crystal; symmetry; system; functional; remark; result; expt.
DyNiIn intermetallic; P-62m, #189; -; DFT-r2SCAN; -; enthalpy of formation -0.56 eV atom⁻¹; -
gold chromium selenide AuCrSe₂; R-3m, #166; -; Boltzmann equation in the hybrid HSE06; -; "relative coherence contribution to the lattice thermal conductivity at 300 K (BTE, HSE06) 0.38 %; mean relative phonon linewidth at 300 K (BTE, HSE06) 0.82 %"; -
chalcopyrite CuGaTe₂; -; -; DFT-r2SCAN; -; dE_g/dT near 300 K (fixed lattice, r2SCAN phonons) -0.135 meV/K; -
Fe3Ni; P63/mmc; (0001) surface; DFT-r2SCAN; -; work function Φ 5.02 eV; -
thallium sulfide Tl₃S₂; P2₁, #4; -; r2SCAN+rVV10; -; "calculated density 7.84 g/cm³; energy relative to the most stable decomposition products 51 meV per atom; E_coh per atom 2.96 eV atom⁻¹"; -
yttrium platinum sulfide Y₆PtS₅; C2/m, #12; -; DFT-r2SCAN; -; computed band gap 0.00 eV; -
strontium zinc oxide SrZn₂O₃; Cmc2₁, #36; -; HSEsol; -; magnetic moment per atom 0.00 μ_B/atom; -
manganese palladium sulfide MnPd₅S; P4/mmm, #123; -; DFT-r2SCAN; -; magnetic moment per atom 0.00 μ_B/atom; -
In₄Sb₃Se; I-42m, #121; -; r2SCAN+rVV10; -; compression modulus 42 GPa; -
barium cadmium oxide BaCdO₂; Pnma, #62; -; DFT-HSE06; -; computed band gap 2.26 eV; -
Na2CaP4O12; P4/nbm; -; DFT-r2SCAN; -; "shear modulus 44 GPa; Young's modulus E 108 GPa"; -
Hf2ZrN4; Cmcm; -; r2SCAN+rVV10; -; "shear modulus 143 GPa; Young's modulus E 361 GPa"; -
zirconium tin oxide ZrSnO₃; R-3, #148; -; AMSET without the carriers' screening of phonons (r2SCAN's bands fitted to HSE06's, with spin-orbit coupling); -; "AMSET-predicted Seebeck coefficient α at nh = 10¹⁹ cm⁻³ and T = 900 K 337 uV/K; polar optical phonon scattering rate of holes in the pure crystal at 900 K 429.5 per ps; relative contribution of polar optical phonons to hole scattering in the pure crystal at 900 K 94 %"; -
calcium zinc phosphide CaZn₂P₂; P-3m1, #164; -; r2SCAN's bands and phonons, by Fröhlich's formula; -; Fröhlich coupling constant α of the more strongly coupled carrier (r2SCAN phonons) 0.6; -
monoclinic Cr₃Se₄(20-1); C2/m, #12; -; DFT-r2SCAN; -; work function Φ 4.74 eV; -
Au₂SiO₃(311); Cmcm, #63; -; DFT-r2SCAN; may be polar; specific surface energy 0.72 J m-2; -
cadmium indium molybdenum selenide Cd₂InMo₃Se₈; R-3m, #166; -; r2SCAN, with PBEsol+U's ε∞; -; static k value 13.6; -
Ca₂Ga₂SiO₆(OH)₂; I-42m, #121; -; DFT-HSE06; -; computed direct band gap 5.54 eV; -
Cu₂CdSnSeS₃; Cm, #8; -; DFT-r2SCAN; -; "calculated density 5.04 g/cm³; energy relative to the most stable decomposition products 18 meV per atom; E_coh per atom 3.43 eV atom⁻¹"; -
palladium arsenide PdAs₃; Im-3, #204; -; r2SCAN with the coupling to phonons; -; γ (r2SCAN, with SOC correction if any) 9.35 mJ/(mol K²); -
dysprosium gallium sulfide Dy₄GaS₂; Cmcm, #63; -; anisotropic Eliashberg theory in r2SCAN; -; anisotropic Eliashberg Tc (r2SCAN, with any spin-orbit correction) 0.5 K; -
lanthanum scandium gallium oxide La₂Sc₂Ga₂O; I4/mmm, #139; -; Boltzmann equation in r2SCAN; "without scattering by electrons; metallic, and in good metals electrons carry most of the heat; the lattice part leaves out scattering by electrons, so may be too high"; "max/min LTC anisotropy at 300 K (DFT-r2SCAN + BTE) 2.34; lattice thermal conductivity along the least conductive direction at 300 K (BTE, r2SCAN) 3.64 W/(m K); avg. lattice thermal conductivity (LTC) at 300 K with the r2SCAN meta-GGA 6.89 W/(m K)"; -
AgCu₂SbTe₄; I-42m, #121; -; r2SCANh; -; enthalpy of formation -0.12 eV atom⁻¹; -
Lu2CI2; R-3m; -; HSE06+D3; -; enthalpy of formation -1.17 eV atom⁻¹; -
cadmium manganese telluride Cd₃MnTe₄; Pmm2, #25; -; DFT-r2SCAN; -; compression modulus 40 GPa; -
terbium palladium antimonide TbPdSb₂; P4/nmm, #129; gap: HSE06; an index that was given by hand; with an index that was given by hand; "two-pitch best-focus delta of the mask 8.5 nm; thickness needed to block 193 nm light to OD 3 48 nm; photomask dense-line image contrast 93.5 %; film refractive index at 193 nm 1.57; 193 nm k value of the film 2.27"; -
LiGaCl4; P21/c; -; DFT-r2SCAN; -; compression modulus 10 GPa; -
thorium silicide Th₃Si₂; P4/mbm, #127; -; DFT-r2SCAN; -; enthalpy of formation -0.68 eV atom⁻¹; formation enthalpy = -279.6 kJ/mol (298 K)
ceria (CeO2); Fm-3m; -; DFT-HSE06; -; magnetic moment per atom 0.00 μ_B/atom; -
barium zinc arsenide BaZn₂As₂; Pnma, #62; -; AMSET (on r2SCAN's bands); -; "electron drift mobility in the photodiode 91.1 cm²/(V s); μh (photodiode) 78.2 cm²/(V s)"; -
yttrium scandium sulfide Y₃ScS₆; Pnnm, #58; -; DFT-r2SCAN; -; average volume per atom 21.0 Å^3/atom; -
PdAsSe; P2₁3, #198; -; DFT-r2SCAN; -; "calculated density 7.46 g/cm³; energy relative to the most stable decomposition products -49 meV per atom; E_coh per atom 3.55 eV atom⁻¹; total density of states (TDOS) at EF 0.52 per eV per atom"; PdAsSe (kalungaite, Pa-3): density = 7.59 g/cm³ (calculated from X-ray cell, natural mineral)